Compound & Symmetry & Case & Theory & Remark & Result \\
\hline
(111)-oriented Mn$_3$Rh surface & Pm-3m & 10.3 Å film & DFT (PBEsol) & doubtful & density of states within about 0.2 eV of the Fermi energy 1.067 states/eV per atom; spin polarization near E$_F$ -2.55 %; maximum site-projected spin moment 1.825 μ_B \\
CsRbAg$_2$ZrTe$_4$ & P2 & Bi substituting for Te (BiTe) (site 1 of 2), 1 in 16 & AM05 & doubtful: it includes the strain energy of another functional's geometry & ΔE$_{sub}$ 1.95 eV \\
Ir$_2$RhAl$_8$ & Immm & - & DFT (PBEsol) & - & Debye temperature (elastic) 411.3 K \\
TiNbMoZn & P4mm & - & SevenNet-l3i5 (machine-learned potential) & - & C$_{44}$ 24.56 GPa; Poisson's ratio ν$_H$ in the Hill approximation 0.422; longitudinal sound velocity v$_l$ (polycrystalline) 4.952 km/s; polycrystalline shear wave velocity 1.818 km/s; Debye temperature (elastic) 242.4 K \\
Sc$_3$Pd$_2$Al$_3$Ga & P-6 & - & DFT (PBEsol) & doubtful: the cell and its end members may not have kept one structure & energy relative to the composition-weighted average of Sc$_3$Pd$_2$Ga$_4$ and Sc$_3$Pd$_2$Al$_4$ in their P-6 forms -39.49 meV atom⁻¹ \\
Ti$_2$Ir$_2$NiCuGa$_2$ & P-4m2 & neutral Ti-on-Cu antisite (TiCu), 32-atom cell, from the pure elements & r2SCAN+SOC & - & formation enthalpy -0.68 eV \\
CdAl2Te4 & P-42m & Ge substituting for Al, 1 in 8 & rev-vdW-DF2 & doubtful: it includes the strain energy of another functional's geometry & ΔE$_{sub}$ 1.50 eV \\
Cs$_2$ReFBr$_5$ & I4mm & neutral Cs vacancy (VCs), 36-atom cell & DFT (r2SCAN) & not the ground state & net spin magnetization integrated over the cell 11 μ_B; maximum site-projected spin moment 1.483 μ_B \\
(100)-oriented TiAg$_4$ surface & I4/m & 16.1 Å film & SevenNet-l3i5 (machine-learned potential) & - & surface energy 1.27 J/m2 \\
ordered ZrRhIn$_{0.5}$Ga$_{0.5}$ & Amm2 & - & DFT (PBEsol) & - & volume 17.3 Å3/atom \\
Au$_4$Ag$_3$In$_2$ & C2/m & - & rev-vdW-DF2 & - & density of states within about 0.2 eV of the Fermi energy 0.303 states/eV per atom \\
(100)-oriented KGdTe$_4$ surface & P4/nbm & 13.5 Å film & DFT (PBEsol) & - & E$_{vac}$ − E$_{CBM}$ 3.98 eV \\
HfTi5N5 & C2/m & Nb substituting for Hf, 1 in 4 & GAM & doubtful: it includes the strain energy of another functional's geometry & ΔE$_{sub}$ 1.28 eV \\
NbS$_2$ & R3m & atomically thin sheet, 2 layers & rVV10 & - & density of states within about 0.2 eV of the Fermi energy 0.660 states/eV per atom \\
Ba2Sr2Pd & P4/mmm & neutral Ar interstitial, 30-atom cell & HISS & - & density of states within about 0.4 eV of the Fermi energy 0.702 states/eV per atom \\
(110)-oriented Zr$_2$Pt$_2$GaBi surface & I-42d & 4.5 Å film & HSEsol+SOC & doubtful: it includes the strain energy of another functional's geometry & surface energy 1.72 J/m2 \\